amorphous InGaO_x (In/Ga = 2/1), O atom (bonded to 3 In and 1 Ga; 3.37 Å from the defect) at interstitial H (charge +1; as a hydroxyl; nearest metals Ga at 2.5 Å, Ga at 2.6 Å, Ga at 2.6 Å, In at 2.8 Å and In at 2.9 Å)
functional: LAK on r²SCAN geometries
remark: such values missed their lab check; a learned potential made the glass
quadrupole coupling C_Q of ¹⁷O: 2.42 MHz

low-density a-InGaZnO4 (ρ = 5.53 g/cm³), O atom (bonded to 1 In, 1 Ga and 1 Zn; to 1 In, 1 Ga and 2 Zn without the defect; 2.65 Å from the defect) at interstitial H (charge +1; as a hydroxyl; nearest metals Zn at 2.5 Å, In at 2.6 Å, Zn at 2.6 Å, Ga at 2.7 Å and Zn at 2.9 Å)
functional: LAK on r²SCAN geometries
remark: such values missed their lab check; a learned potential made the glass; the structure isn't a minimum in HSE06; includes a lasting rearrangement of the glass
quadrupole coupling C_Q of ¹⁷O: 4.91 MHz

In2O3 (amorphous), O atom (bonded to 4 In; 2.82 Å from the defect) at interstitial H (charge -1; as a hydroxyl; nearest metals In at 2.6 Å, In at 2.7 Å, In at 2.8 Å, In at 2.9 Å and In at 2.9 Å)
functional: LAK on r²SCAN geometries
remark: such values missed their lab check; a learned potential made the glass; it may ionize in a larger cell; metals trap two of the electrons, and in HSE06 such forms are almost never as stable as charge +1; includes a lasting rearrangement of the glass
quadrupole coupling C_Q of ¹⁷O: -1.50 MHz

amorphous In-Ga-Zn oxide (In:Ga:Zn = 1:4:1), O atom (bonded to 2 Ga and 2 Zn; 2.44 Å from the defect) at an O vacancy holding one H (charge -1; as H on metal; the missing O was bonded to 3 Ga; nearest metals Ga at 1.8 Å, Ga at 2.0 Å, Ga at 2.3 Å, In at 2.8 Å and Ga at 2.9 Å)
functional: LAK on r²SCAN geometries
remark: such values missed their lab check; a learned potential made the glass; metals trap two of the electrons, and in HSE06 such forms are almost never as stable as charge +1; includes a lasting rearrangement of the glass
quadrupole coupling C_Q of ¹⁷O: -2.36 MHz

a-InGaZnO (In:Ga:Zn = 5:1:3), O atom (bonded to 2 In and 1 Ga; 2.63 Å from the defect) at an O vacancy (charge +2; the missing O was bonded to 4 In; nearest metals In at 2.2 Å, In at 2.4 Å, In at 2.4 Å, In at 2.4 Å and Zn at 3.6 Å)
functional: r²SCAN
remark: such values missed their lab check; a learned potential made the glass
quadrupole coupling C_Q of ¹⁷O: 5.65 MHz
field-gradient asymmetry η: 0.43

amorphous Ga-Zn oxide (Ga:Zn = 1:2), O atom (bonded to 3 Zn; to 4 Zn without the defect; 3.97 Å from the defect) at an O vacancy holding one H (charge -1; as H on metal; the missing O was bonded to 1 Ga and 3 Zn; nearest metals Zn at 1.5 Å, Zn at 1.6 Å, Zn at 1.8 Å, Zn at 2.0 Å and Zn at 3.3 Å)
functional: HSE06 on r²SCAN geometries
remark: such values missed their lab check; a learned potential made the glass; metals trap two of the electrons, and in HSE06 such forms are almost never as stable as charge +1
quadrupole coupling C_Q of ¹⁷O: 4.46 MHz

a-InGaZnO (In:Ga:Zn = 3:1:1), O atom (bonded to 2 In and 1 Ga; 2.56 Å from the defect) at an O vacancy holding one H (charge -1; as H on metal; the missing O was bonded to 3 In; nearest metals In at 1.8 Å, In at 1.9 Å, In at 2.1 Å, Ga at 3.5 Å and In at 3.7 Å)
functional: HSE06 on r²SCAN geometries
remark: such values missed their lab check; a learned potential made the glass; it may ionize in a larger cell; metals trap two of the electrons, and in HSE06 such forms are almost never as stable as charge +1
quadrupole coupling C_Q of ¹⁷O: 5.53 MHz

amorphous Ga2O3, O atom (bonded to 3 Ga at 1.85 to 1.90 Å) (the higher in coupling of 2 such), defect-free, quenched sample 1
functional: r²SCAN with semicore states
remark: such values missed their lab check; a learned potential made the glass
quadrupole coupling C_Q of ¹⁷O: 5.39 MHz

a-InGaZnO (In:Ga:Zn = 3:1:2), O atom (bonded to 2 In, 1 Ga and 1 Zn; to 2 In and 1 Ga without the defect; 3.46 Å from the defect) at an O vacancy (charge 0; the missing O was bonded to 1 In, 2 Ga and 1 Zn; nearest metals In at 1.7 Å, Ga at 2.0 Å, Zn at 2.1 Å, Ga at 2.2 Å and In at 3.7 Å)
functional: LAK on r²SCAN geometries
remark: such values missed their lab check; a learned potential made the glass; it may ionize in a larger cell
quadrupole coupling C_Q of ¹⁷O: 4.57 MHz

amorphous In-Zn oxide (In:Zn = 1:1), O atom (bonded to 2 In and 2 Zn; to 2 In and 3 Zn without the defect; 3.43 Å from the defect) at interstitial H (charge +1; as a hydroxyl; nearest metals Zn at 2.4 Å, Zn at 2.6 Å, In at 2.6 Å, In at 2.8 Å and In at 3.0 Å)
functional: r²SCAN
remark: such values missed their lab check; a learned potential made the glass
quadrupole coupling C_Q of ¹⁷O: -3.40 MHz
field-gradient asymmetry η: 0.71

a-InGaZnO (In:Ga:Zn = 1:3:2), O atom (bonded to 1 In, 2 Ga and 1 Zn at 1.84 to 2.41 Å), quenched sample no. 2, free of defects
functional: LAK on r²SCAN geometries
remark: such values missed their lab check; a learned potential made the glass
quadrupole coupling C_Q of ¹⁷O: 3.80 MHz

a-InGaZnO (In:Ga:Zn = 1:1:4), O atom (bonded to 1 In, 1 Ga and 2 Zn; 3.17 Å from the defect) at an O vacancy holding one H (charge -1; as H on metal; the missing O was bonded to 1 In and 2 Zn; nearest metals Zn at 1.9 Å, Zn at 1.9 Å, In at 2.5 Å, Zn at 3.0 Å and Ga at 3.1 Å)
functional: LAK on r²SCAN geometries
remark: such values missed their lab check; a learned potential made the glass; metals trap two of the electrons, and in HSE06 such forms are almost never as stable as charge +1; includes a lasting rearrangement of the glass
quadrupole coupling C_Q of ¹⁷O: -2.01 MHz

amorphous In-Ga-Zn oxide (In:Ga:Zn = 4:2:3), O atom (bonded to 2 In, 1 Ga and 1 Zn; 2.95 Å from the defect) at an O vacancy (charge 0; the missing O was bonded to 2 In and 2 Zn; nearest metals In at 2.1 Å, Zn at 2.1 Å, Zn at 2.6 Å, In at 3.2 Å and In at 3.5 Å)
functional: LAK on r²SCAN geometries
remark: such values missed their lab check; a learned potential made the glass; it may ionize in a larger cell; includes a lasting rearrangement of the glass
quadrupole coupling C_Q of ¹⁷O: -2.72 MHz

amorphous InGaO_x (In/Ga = 3/1), O atom (bonded to 3 In and 1 Ga; 2.74 Å from the defect) at an O vacancy holding one H (charge -1; as H on metal; the missing O was bonded to 3 In and 1 Ga; nearest metals In at 2.0 Å, Ga at 2.1 Å, In at 2.5 Å, In at 3.3 Å and In at 3.6 Å)
functional: LAK on r²SCAN geometries
remark: such values missed their lab check; a learned potential made the glass; it may ionize in a larger cell; metals trap two of the electrons, and in HSE06 such forms are almost never as stable as charge +1; includes a lasting rearrangement of the glass
quadrupole coupling C_Q of ¹⁷O: 1.99 MHz

a-InGaZnO (In:Ga:Zn = 10:1:1), O atom (bonded to 4 In; 2.76 Å from the defect) at an O vacancy holding two H (charge 0; as two H on metals; the missing O was bonded to 4 In; nearest metals In at 2.1 Å, In at 2.2 Å, In at 2.3 Å, In at 2.3 Å and In at 3.4 Å)
functional: HSE06 on r²SCAN geometries
remark: such values missed their lab check; a learned potential made the glass
quadrupole coupling C_Q of ¹⁷O: 1.98 MHz

amorphous GaZnO_x (Ga/Zn = 1/1), O atom (bonded to 2 Ga and 1 Zn; to 2 Ga and 2 Zn without the defect; 2.39 Å from the defect) at interstitial H (charge -1; as a hydroxyl; nearest metals Ga at 2.4 Å, Zn at 2.4 Å, Zn at 2.7 Å, Zn at 3.1 Å and Zn at 3.2 Å)
functional: r²SCAN
remark: such values missed their lab check; a learned potential made the glass; metals trap two of the electrons, and in HSE06 such forms are almost never as stable as charge +1; includes a lasting rearrangement of the glass
quadrupole coupling C_Q of ¹⁷O: -3.97 MHz
field-gradient asymmetry η: 0.85